Simulation summary

We ran LDA on the (11-20) surface of CoNiSi4 in R-3m (3.8 Å film) and found that its surface energy per unit area is 1.9 J/m2. When a neutral Sc-on-Ga antisite (site 1 of 2) in Sc3InGa2N6 in Cm (24-atom cell, from the pure elements) is calculated with GGA-PBEsol, the formation enthalpy is -3.8 eV. When N substituting for C in Nb2CSn MAX phase in P63/mmc (25% N) is calculated with r²SCAN, the density of states within about 0.4 eV of the Fermi energy is 0.496 states/eV per atom. When ordered PdSi0.25Ge0.75 in P21/m is calculated with GGA-PBE, the density of states within about 0.4 eV of the Fermi energy is 0.276 states/eV per atom. When the TiWAl4 (010) surface in Amm2 (3.9 Å film) is calculated with GGA-PBE, the surface energy per unit area is 1.8 J/m2. When the FeSb (10-10) surface in P63/mmc (3.4 Å film) is calculated with GGA-PBEsol, the calculated bandgap energy is 0.0 eV. We ran GGA-PBE on the L12 NbZn3 (111) surface (4.5 Å film) and found that its work function Φ is 4.2 eV. We ran r²SCAN+D3(BJ) on a 2D slab of CdI2-type CoO2 (2 layers) and found that its cleaving energy is 0.4 J/m2. We ran GLLB-SC on a sheet of ZrSSe in P3m1 (2 layers) and found that its calculated direct band gap is 2.184 eV. When a neutral oxygen vacancy (V_O) (4-fold site) in Zn2Ti3O8 in R-3m (26-atom cell, from the pure elements) is calculated with r²SCAN (remark: doubtful: it includes the strain energy of another functional's geometry), the formation enthalpy is 6.0 eV. We ran GGA-PBEsol on the (100) surface of CdO in P42/mnm (6.1 Å film) and found that its average nearest-neighbour interatomic distance is 2.095 angstrom, its film thickness (nucleus to nucleus) is 3.654 angstrom and its minimum interatomic distance is 2.080 angstrom. We ran r²SCAN+rVV10 on the (001) surface of FeSiO3 in C2/c (7.5 Å film) and found that its VBM depth below vacuum is 4.7 eV. When a sheet of Sb4S3Te3 in Cm (2 layers) is calculated with HSE06@PBE, the calculated bandgap energy is 0.7 eV. When the pyrite IrO2 (110) surface (3.4 Å film) is calculated with r²SCAN, the surface energy per unit area is 2.0 J/m2. When the (11-20) surface of wurtzite AlSb in P63mc (8.7 Å film) is calculated with rSCAN, the CBM depth below vacuum is 3.8 eV. In the lab, AlSb (zincblende, F-43m) shows an electron affinity of 3.65 eV. We ran GGA-PBEsol on a sheet of GeS2 and found that its lattice constant a is 3.461 angstrom and its height difference Δz between the highest and lowest atoms is 2.852 angstrom. When a neutral niobium vacancy (V_Nb) in Nb2MoSi6 in C222 (36-atom cell) is calculated with GGA-PBEsol, the density of states within about 0.4 eV of the Fermi energy is 0.307 states/eV per atom. We ran GGA-PBEsol on tantalum substituting for strontium (Ta_Sr) in SrGa2H2 in P-3m1 (1 in 8) (remark: doubtful: it includes the strain energy of another functional's geometry) and found that its substitution energy is 4.9 eV. When a (11-20)-oriented film of ordered Cd0.5Hg0.5Te (about 7 Å thick ({110} on the underlying cubic axes), with Se for the outermost Te) is calculated with AM05, the CBM depth below vacuum is 4.5 eV. When aluminum substituting for cadmium (Al_Cd) (site 2 of 3) in ordered Mg0.4Cd0.6Te in Cm (1 in 9) is calculated with GGA-PBEsol, the substitution energy is 1.0 eV. We ran HSE06@PBE on a (010) slab of scotlandite (PbSO3) (8.0 Å film) and found that its calculated direct band gap is 3.756 eV. We ran PBEsol+D3(BJ) on a neutral germanium antisite on the carbon site (Ge_C) (next to 2 Ge and 2 Si) in ordered Si0.5Ge0.5C in P-4m2 (32-atom cell, from the pure elements) (remark: doubtful: it includes the strain energy of another functional's geometry) and found that its formation enthalpy is 3.5 eV. We ran optB88-vdW on neutral hydrogen at an interstitial site (H_i) in ordered Hf0.8Ti0.2S2 in P-1 (30-atom cell) (remark: doubtful) and found that its cell spin magnetic moment is 0.080 Bohr magnetons and its largest atomic spin magnetic moment is 0.028 Bohr magnetons. We ran LDA on the (100) surface of RhAuPb4 in I422 (10.7 Å film) and found that its work function Φ is 3.9 eV.